First-principles data

- Rb3NaMn2O8 in P-3m1: r2SCAN+U average volume of rubidium atoms by Bader partitioning 24.7 Å^3, average volume of sodium atoms by Bader partitioning 8.4 Å^3, average volume of manganese atoms by Bader partitioning 7.3 Å^3, average volume of oxygen atoms by Bader partitioning 17.4 Å^3
- Th5GeSb4 in I4/m, tetragonal: r2SCAN+rVV10 average volume of thorium atoms by Bader partitioning 25.5 Å^3, average volume of germanium atoms by Bader partitioning 33.0 Å^3, average volume of antimony atoms by Bader partitioning 38.0 Å^3
- FeCrSe4 in C2/m: r2SCAN+rVV10 average volume of iron atoms by Bader partitioning 10.2 Å^3, average volume of chromium atoms by Bader partitioning 10.1 Å^3, average volume of selenium atoms by Bader partitioning 25.0 Å^3
- Au5Cu6Sb in Immm, orthorhombic: r2SCAN meta-GGA average volume of copper atoms by Bader partitioning 11.3 Å^3, average volume of gold atoms by Bader partitioning 18.6 Å^3, average volume of antimony atoms by Bader partitioning 19.4 Å^3
- Co6MgY12 in Im-3, cubic: r2SCAN meta-GGA average volume of yttrium atoms by Bader partitioning 21.3 Å^3, average volume of magnesium atoms by Bader partitioning 40.6 Å^3, average volume of cobalt atoms by Bader partitioning 26.7 Å^3
- TmLiKF5 in P2_1/c, monoclinic: r2SCAN meta-GGA average volume of potassium atoms by Bader partitioning 18.1 Å^3, average volume of lithium atoms by Bader partitioning 3.0 Å^3, average volume of thulium atoms by Bader partitioning 11.4 Å^3, average volume of fluorine atoms by Bader partitioning 14.4 Å^3
- GaV2N in R3m, rhombohedral: r2SCAN meta-GGA average volume of vanadium atoms by Bader partitioning 9.8 Å^3, average volume of gallium atoms by Bader partitioning 16.9 Å^3, average volume of nitrogen atoms by Bader partitioning 9.4 Å^3
- CaNiIrSi2 in I-4m2: r2SCAN meta-GGA average volume of calcium atoms by Bader partitioning 12.4 Å^3, average volume of nickel atoms by Bader partitioning 13.8 Å^3, average volume of iridium atoms by Bader partitioning 24.2 Å^3, average volume of silicon atoms by Bader partitioning 14.6 Å^3
- CuNi2Hf3 in Cmmm, orthorhombic: r2SCAN meta-GGA average volume of hafnium atoms by Bader partitioning 14.5 Å^3, average volume of nickel atoms by Bader partitioning 17.8 Å^3, average volume of copper atoms by Bader partitioning 17.1 Å^3
- ZnPtO3 in R-3: r2SCAN meta-GGA average volume of zinc atoms by Bader partitioning 9.3 Å^3, average volume of platinum atoms by Bader partitioning 12.4 Å^3, average volume of oxygen atoms by Bader partitioning 10.8 Å^3
- NbVMnNi9 in R3m: r2SCAN meta-GGA average volume of niobium atoms by Bader partitioning 12.0 Å^3, average volume of vanadium atoms by Bader partitioning 9.4 Å^3, average volume of manganese atoms by Bader partitioning 10.1 Å^3, average volume of nickel atoms by Bader partitioning 11.7 Å^3
- CuNa2CsO2 in Pnnm, orthorhombic: r2SCAN meta-GGA average volume of cesium atoms by Bader partitioning 34.6 Å^3, average volume of sodium atoms by Bader partitioning 9.3 Å^3, average volume of copper atoms by Bader partitioning 21.9 Å^3, average volume of oxygen atoms by Bader partitioning 19.0 Å^3
- TmK3Sb2O6 in P-3m1, trigonal: r2SCAN meta-GGA average volume of potassium atoms by Bader partitioning 19.1 Å^3, average volume of thulium atoms by Bader partitioning 12.2 Å^3, average volume of antimony atoms by Bader partitioning 26.1 Å^3, average volume of oxygen atoms by Bader partitioning 16.4 Å^3
- β-WSnO4: r2SCAN meta-GGA average volume of tin atoms by Bader partitioning 21.7 Å^3, average volume of tungsten atoms by Bader partitioning 11.6 Å^3, average volume of oxygen atoms by Bader partitioning 16.6 Å^3
- Pd15Zn4Sb in P4/mmm: r2SCAN meta-GGA average volume of palladium atoms by Bader partitioning 15.7 Å^3, average volume of zinc atoms by Bader partitioning 11.3 Å^3, average volume of antimony atoms by Bader partitioning 16.6 Å^3
- Rh4Ge3As in Pm, monoclinic: r2SCAN meta-GGA average volume of rhodium atoms by Bader partitioning 16.3 Å^3, average volume of germanium atoms by Bader partitioning 13.8 Å^3, average volume of arsenic atoms by Bader partitioning 15.3 Å^3